Computed values

wurtzite (B4) ZnO with a bare (10-10) surface, C atom (in C2H6Al; bonded to 3 H and Al) of the adsorbed product of the step AlMe3 → AlMe2* + Me*, surface coverage 0.75 nm⁻² / r2SCAN+rVV10 (remark: the product may have lower forms) / shortest bond length C-H 1.09 Å / longest bond length C-H 1.10 Å / bond length C-Al 1.95 Å / height above the adsorbate-free surface's top heavy atom 2.5 Å
gaseous GaH(OEt), name: ethoxohydridogallium / G0W0@ωB97X-D3(BJ)//ωB97X-D3(BJ) (remark: not checked against measurements) / binding energy of occupied level 7 (counted from the highest, with levels of like energy grouped) 13.3 eV / binding energy of occupied level 8 (counted from the highest, with levels of like energy grouped) 13.7 eV / binding energy of occupied level 9 (counted from the highest, with levels of like energy grouped) 14.6 eV / binding energy of occupied level 10 (counted from the highest, with levels of like energy grouped) 15.8 eV / binding energy of occupied level 11 (counted from the highest, with levels of like energy grouped) 16.4 eV / binding energy of occupied level 12 (counted from the highest, with levels of like energy grouped) 20.3 eV
Si0.5Ge0.5(100)-(2×1) with its dimer atoms each bearing one F, etch step (*Ge)GeF3 + H(g) → *Ge• + GeHF3(g) (H• breaking the last Ge-Ge back bond; once the site has reacted with 2 F2), 1.22 nm² supercell / HSE06-D3(BJ)//r2SCAN+rVV10 with a ωB97M-V cluster correction (remark: not checked against measurements; one random arrangement of the alloy) / reaction energy (from the separated reactants to the separated products) -1.19 eV
H_ad–Ni_W complex, free-standing 2H-phase WSe2 single layer / HSE06 hybrid DFT (remark: a hybrid suits the metal reservoir poorly; a lower bound, as the guest's own compounds aren't counted; not checked against measurements) / formation energy when neutral (W-rich, with Ni from fcc Ni and H from H2 gas) 3.46 eV / formation energy when neutral (Se-rich, with Ni from fcc Ni and H from H2 gas) 1.52 eV
reaction ZrCp2Cl2* + AlCl3* → ZrCp2Cl* + AlCl4* on Al-terminated D023-ZrAl3(110) / rev-vdW-DF2 (remark: this method puts whole depositions too far uphill) / reaction energy (each species adsorbed separately) -0.11 eV
(001)-oriented rock-salt MgO/BeO superlattice, alternating slabs 5 and 1 cation planes thick, cell and ions relaxed without stress, sp. gr. P21, pseudocubic axes ordered a ≤ b / r2SCAN+rVV10 (remark: this method missed its lab check; functionals give different space groups) / soft-mode share of the ionic permittivity along a 0.65 / soft-mode share of the ionic permittivity along b 0.62
adsorbate-free anatase TiO2(001), etch step COF2(g) → COF (on 1 O and 1 Ti) + F (on 1 Ti) (COF2 breaking its C-F bond), 1.28 nm² supercell / RPBE//r2SCAN+rVV10 (remark: not checked against measurements; the adsorbed state is a chemically bound adduct; the path starts from an adduct; the surface is metastable, as it has a lower form) / adsorption energy before reaction (negative if bound) -1.54 eV
atomic O adlayer on Al-terminated Ni2Al3(10-11), supercell area of 1.21 nm² / optB88-vdW//rev-vdW-DF2 (remark: not checked against measurements; the surface itself rearranges) / mean formation energy per adsorbate (6.6 per nm², against O2(g)) -4.67 eV / mean formation energy per adsorbate (12.4 per nm², against O2(g)) -4.61 eV
uncovered GaAs(110), band of the As-Si stretch of Si bonded to As and three C (one mode per cell) at the reacting site after the step SiMe3(NMe2) → SiMe3* + NMe2*, 1.4 nm² surface cell / r2SCAN+rVV10 (remark: the product may have lower forms) / harmonic wavenumber 337 cm-1 / harmonic wavenumber with D in place of H 317 cm-1
monoclinic (P21/c) ZrO2 with Sr on 3.12% of the cation sites, compensating vacancies on 1.56% of the O sites and uncompensated vacancies on 3.12% of the O sites, stress-free, one quasi-random Zr31SrO61 cell / r2SCAN meta-GGA (remark: not checked against measurements) / mean static permittivity (at fixed strain) 20.6 / mean optical permittivity 5.38 / lowest principal static permittivity (at fixed strain) 17.0 / middle principal static permittivity (at fixed strain) 21.5 / highest principal static permittivity (at fixed strain) 23.3
second transition state in the aqueous cleavage of the B-N bond of B(OH)2-NHBH2 (a cluster model of boron nitride) by water, 3 further explicit waters, in pure water, associative path; at this point: 3 H transfers / ωB97M-V/SMD//B3LYP-D4 / B-N Wiberg bond order (bond to the leaving group) 0.64 / intrinsic atomic orbital charge on the central B 0.86 e / intrinsic atomic orbital charge on the leaving N -0.83 e
one Hf_N substitutional defect at 4.8 Å depth under the ε-TaN(10-11) surface with N termination, Hf displaced from the lattice site after relaxation / rev-vdW-DF2 (remark: metastable, as a structure with a displaced host atom lies over 1 eV lower) / height of Hf above the clean surface's top atoms -4.49 Å / displacement of Hf from the lattice site 0.95 Å / distance from Hf to the nearest N 2.28 Å / distance from Hf to the nearest Ta 2.34 Å / Bader charge of Hf 0.42 e / largest displacement of a host atom 0.72 Å
a-InGaO (In:Ga = 1:5), O atom (bonded to 3 Ga; 3.67 Å from the defect) at interstitial H (charge -1; as a hydroxyl; nearest metals Ga at 2.6 Å, In at 2.7 Å, Ga at 2.8 Å, Ga at 2.9 Å and Ga at 3.2 Å) / LAK on r2SCAN geometries (remark: such values missed their lab check; a learned potential made the glass; metals trap two of the electrons, and in HSE06 such forms are almost never as stable as charge +1; includes a lasting rearrangement of the glass) / quadrupole coupling C_Q of ¹⁷O 4.07 MHz
H at an interstitial site in amorphous In-Nb oxide (In:Nb = 5:1 at. ratio), site-averaged value / HSE06 (relaxed in HSE06) + transition-state theory with r2SCAN prefactors (remark: a learned potential made the glass; not checked against measurements; in r2SCAN it would probably ionise first at some sites) / log10 of the lowest-barrier hop's rate per second (charge -1, H moves among the metals, at 100 °C) 0.1 / log10 of the lowest-barrier hop's rate per second (charge -1, H moves among the metals, at 250 °C) 3.7 / log10 of the lowest-barrier hop's rate per second (charge -1, H moves among the metals, at 400 °C) 5.8
diamond(111) with one H on each top C atom, etch step (*C)3CH + CF3(g) → (*C)3C• + CHF3(g) (CF3• taking H), cell area 0.88 nm² / r2SCAN+rVV10 (remark: this method missed its lab check on barriers; semilocal DFT tends to lower or remove radicals' barriers) / activation barrier (from the adsorbed state) 0.18 eV / transition-state energy (relative to the separated reactants) -0.02 eV / reverse barrier (from the adsorbed products) 0.53 eV / overall barrier (largest rise from any state to a later one, desorption included) 0.30 eV
a-InGaZnO (In:Ga:Zn = 1:4:1), O atom (bonded to 3 Ga; 2.75 Å from the defect) at an O vacancy holding one H (charge -1; as H on metal; the missing O was bonded to 1 In and 2 Ga; nearest metals In at 1.8 Å, Ga at 1.8 Å, Ga at 2.4 Å, Ga at 3.2 Å and Ga at 3.3 Å) / HSE06 on r2SCAN geometries (remark: such values missed their lab check; a learned potential made the glass; metals trap two of the electrons, and in HSE06 such forms are almost never as stable as charge +1) / quadrupole coupling C_Q of ¹⁷O 5.23 MHz
a-GaZnO (Ga:Zn = 1:1), O atom (neighbours Ga at 1.84 Å (which has 4 O), Ga at 1.92 Å (5 O), Zn at 1.97 Å (4 O)), defect-free, melt-quenched sample 6, broadened by 1 eV, energy scale aligned to the experimental peak of ZnO / r2SCAN with half a core hole (remark: such values missed their lab check; a learned potential made the glass) / onset of the O K-edge absorption (where the cross-section reaches 0.25 Mb) 532.48 eV / centroid of the O K-edge absorption (over 528 to 548 eV) 539.16 eV / peak energy of the O K-edge absorption (1st of 3 peaks) 535.1 eV / peak energy of the O K-edge absorption (2nd of 3 peaks) 538.3 eV / peak energy of the O K-edge absorption (3rd of 3 peaks) 543.6 eV
α-quartz GeO2, H interstitial, M_tot = 1 μ_B at q = 0, M_tot = 0 μ_B at q = -1 / HSE06 hybrid DFT (remark: one charge is never the lowest (negative U); one vibration describes it poorly; such barriers missed their lab check, and real ones can be far lower) / classical capture barrier from the configuration-coordinate curves (electron capture at charge 0) 0.15 eV / Marcus capture barrier (electron capture at charge 0) 0.12 eV / Marcus capture barrier (hole capture at charge -1) 0.59 eV
decomposition of AlCl3* to AlCl2* + Cl* over aluminum-terminated Al3Ta(110) with preadsorbed iodine (5.7 atoms/nm²), supercell area of 1.4 nm² / r2SCAN+rVV10//rev-vdW-DF2 (remark: the same calculation in rev-vdW-DF2 missed its lab check on clean surfaces' barriers) / activation barrier from the adsorbed reactant 0.59 eV
a-GaZnO (Ga:Zn = 5:1), Ga atom (bonded to 4 O at 1.83 to 1.90 Å) (the higher in coupling of 2 such), pristine structure from quench run 3 / r2SCAN with semicore states (remark: such values missed their lab check; a learned potential made the glass) / quadrupole coupling C_Q of ⁷¹Ga 21.4 MHz
Si (001) (2×1 phase, H-capped elsewhere), those unreacted Si-H bonds that were held in place (14 per cell) around the step Cl* + H* → HCl(g) (with both atoms from the first of two neighbouring top atoms that aren't dimerised (SiH-Cl and SiH-H); each site atom also has an outer H), 2.4 nm² surface cell / finite-field PBEsol (remark: not checked against measurements; the product may have lower forms; each bond is taken as a local mode) / summed infrared intensity of their stretches (after the step, field normal to the surface) 178 km/mol
formation of CH* and N* from HCN* on the Al/Co-terminated CoAl(110) slab with Al preadsorbed at an areal density of 14.3 nm⁻², supercell area of 0.91 nm² / RPBE//rev-vdW-DF2 (remark: the surface itself rearranges) / reverse activation barrier from the separately adsorbed products 2.34 eV
ferroelectric orthorhombic HfO2, N on the O site, on O bonded to 4 Hf at 2.18 Å on average, magnetization 0 μB per cell at charge +5 and 1 μB per cell at charge +4, not the lowest-energy form at charge +4 / DD-r2SCAN (remark: it has rearranged away from the named sites; one charge is never the lowest (negative U); an unsure charge correction; a lower structure may be missing; such values missed their lab check) / emission width at 0 K (hole capture at charge +4) 0.48 eV
H2O* → OH* + H* on Ru(10-15) with 1.2 nm⁻² of preadsorbed 1,3-cyclohexadiene, 1.69 nm² cell, chd: 1,3-cyclohexadiene / rev-vdW-DF2 (remark: this method missed its lab check on clean surfaces' barriers; the clean surface's cell may differ in width) / energy of the transition state less that on the clean surface, both relative to the gas 0.26 eV